First-principles data

compound & functional & remark & result \\
\hline
amorphous In0.53Ga0.18Zn0.15Sn0.14O1.495 & r²SCAN+rVV10 & a learned potential made the glass & dens. 6.49 g/cm3 \\
amorphous Ge0.39Sb0.22Te0.39 & r²SCAN+rVV10 & a learned potential made the glass & mass density ρm 5.652 g/cm3; Young's modulus E 30.398 GPa; average coordination number 3.083; average bond distance 2.715 Å; formation energy 0.085 eV per atom \\
Co0.55Fe0.22Ga0.08B0.15 glass & r2SCAN meta-GGA & a learned potential made the glass & dens. 8.15 g/cm3 \\
amorphous Si0.77Mg0.23O1.77 & r²SCAN+rVV10 & a learned potential made the glass & dens. 2.32 g/cm3 \\
amorphous B0.31Si0.31Na0.25P0.13O1.535 & r²SCAN+rVV10 & a learned potential made the glass & mass density ρm 2.209 g/cm3; Young's modulus E 38.169 GPa; average cation coordination 4.052; average bond distance 1.811 Å; formation energy -2.628 eV per atom \\
Co0.74Zr0.14Fe0.12 glass & r2SCAN meta-GGA & a learned potential made the glass; some cells are partly ordered & dens. 8.34 g/cm3 \\
amorphous Si0.66Y0.26Al0.08O1.83 & a learned potential & - & ρ_mass 3.034 g/cm3; number density 70.747 atoms/nm³; mean coordination of the cations 4.635 \\
amorphous Al0.55Y0.4Si0.05O1.525 & a learned potential & - & ρ_mass 3.931 g/cm3; number density 78.449 atoms/nm³; mean coordination of the cations 5.230 \\
amorphous As–Se–S (10 at.% As, 60 at.% Se and 30 at.% S) & r²SCAN+rVV10 & a learned potential made the glass & mass density ρm 3.611 g/cm3; Young's modulus E 11.964 GPa; average coordination number 2.103; average bond distance 2.295 Å; formation energy 0.071 eV per atom \\
amorphous In0.6Ga0.35Sn0.05O1.53 & r²SCAN+rVV10 & a learned potential made the glass & mass density ρm 6.461 g/cm3; Young's modulus E 112.816 GPa; average cation coordination 5.396; average bond distance 2.083 Å; formation energy -1.857 eV per atom \\
amorphous Si95Al5 oxynitride with 44% N & r²SCAN+rVV10 & a learned potential made the glass & dens. 2.63 g/cm3 \\
amorphous Fe69Ga19P12 & r2SCAN meta-GGA & a learned potential made the glass; some cells are partly ordered & dens. 7.39 g/cm3 \\